r²SCAN predicts that Bi2Si3O9 (P6_3/m, #176) has a V/N of 13.8 Å³/atom.